First-principles data

compound	symmetry	case	measured	functional	result
Ni2V8O15(113) surface	#15	-	-	r2SCAN	surface energy 1.34 J/m²
Ca2Pt9Ga8	#166	-	-	r2SCAN	density 12.39 g/cm³; energy above competing phases 64 meV/atom; cohesive energy 4.88 eV/atom; states at Fermi level 0.32 per eV per atom
NaLi3Ag2Sb2	#115	gap: own, wavelength: 365, period: 100, width: 30, height: 150	-	Meep, on r2SCAN	wire-grid extinction ratio at 365 nm 56.0 dB; wire-grid transmittance at 365 nm 58 %
K8Bi3Ta5O24	C2/m	-	-	HSE06	formation energy -2.10 eV per atom
Zn3BeS4	#215	temperature: 300	-	r2SCAN	lattice thermal conductivity along c at 300 K by the Boltzmann equation in r2SCAN 18.13 W/(m K)
W5NiIr4	Pmma	-	-	Meep, on r2SCAN	wire-grid extinction ratio at 365 nm 46.8 dB; wire-grid transmittance at 365 nm 60 %
vanadyl arsenate	#5	temperature: 300	-	Boltzmann equation in r2SCAN	mean lattice thermal conductivity at 300 K by the Boltzmann equation in r2SCAN 5.22 W/(m K); lattice thermal conductivity in its worst direction at 300 K by the Boltzmann equation in r2SCAN 2.07 W/(m K); ratio of the best direction's lattice thermal conductivity to the worst's at 300 K by the Boltzmann equation in r2SCAN 3.35; mean width of the phonons, as a share of their frequency, at 300 K by the Boltzmann equation in r2SCAN 1.69 %; share of the lattice thermal conductivity that is tunnelling between modes at 300 K by the Boltzmann equation in r2SCAN 8.92 %
lead orthoarsenate	#15	ISPIN = 1	Pb3(AsO4)2 (phase not stated): density 7.8 g/cm³	r2SCAN	density 7.45 g/cm³; cohesive energy 4.29 eV/atom